r2SCAN run on Ga vacancy with added H near the interface of SiO₂ on the polar faces of GaN, 3.3 Å from the SiO₂/Ga-face GaN(0001) interface (interface 1), on the GaN side (remark: one site in one model; shallow levels aren't counted) finished: stable charge state at the VBM of GaN = 0.00 e, thermodynamically stable charge state at E_F = E_CBM in GaN = -2 e
HSE06 run on an N dangling bond (backed by three Ga) with added F near the interface of Al2SiO5 on GaN(0001), 1.2 Å into the GaN from interface 2, the N face, (000-1), of GaN against Al2SiO5 (remark: one site in one model; shallow levels aren't counted; a lower structure may be missing; the passivant doesn't stay bonded at the defect; the defect moves or rebonds away from this site; its depth differs with its charge) finished: stable charge state at the VBM of GaN = 0.00 e, thermodynamically stable charge state at E_F = E_CBM in GaN = -2 e
TASK run on (V_N + H) near the interface of GaN(0001) with overlying Al₂O₃, 0.9 Å from the Al₂O₃/N-face GaN(0001̄) interface (interface 2), on the GaN side (remark: one site in one model; shallow levels aren't counted; the passivant doesn't stay bonded at the defect) finished: stable charge state at the VBM of GaN = 4 e, thermodynamically stable charge state at E_F = E_CBM in GaN = 0.00 e
r2SCAN run on Ga-vacancy defect near the interface of a pseudomorphically strained Al₀.₂₅Ga₀.₇₅N epilayer on GaN(0001), in GaN, 1.6 Å from interface 2 (GaN (0001̄), N face, against Al₀.₂₅Ga₀.₇₅N), 4 N neighbours (remark: one site in one model; shallow levels aren't counted; the defect moves or rebonds away from this site) finished: stable charge state at the VBM of GaN = 3 e, thermodynamically stable charge state at E_F = E_CBM in GaN = -3 e
HSE06 run on near-interface H_i at the GaN(0001)/HfO₂ interface, amorphous HfO₂ side of interface 2, 4.6 Å in, GaN N face (0001̄), bonds to 1 O when q = +1, to 3 Hf when q = -1 (remark: one site in one model; shallow levels aren't counted) finished: stable charge state at the VBM of GaN = 1 e, thermodynamically stable charge state at E_F = E_CBM in GaN = -1 e
HSE06 run on a Si dangling bond (backed by three N) with added H near the interface of Si3N4 on GaN(1-100), 4.5 Å into the amorphous Si3N4 from interface 1 (remark: one site in one model; shallow levels aren't counted; a lower structure may be missing) finished: stable charge state at the VBM of GaN = 2 e, thermodynamically stable charge state at E_F = E_CBM in GaN = 0.00 e
HSE06 run on N vacancy in the interfacial region of pseudomorphic Al₀.₅Ga₀.₅N on GaN(0001), in GaN, 1.6 Å from interface 1 (GaN (0001), Ga face, against Al₀.₅Ga₀.₅N), 4 Ga neighbours (remark: one site in one model; shallow levels aren't counted) finished: stable charge state at the VBM of GaN = 3 e, thermodynamically stable charge state at E_F = E_CBM in GaN = -1 e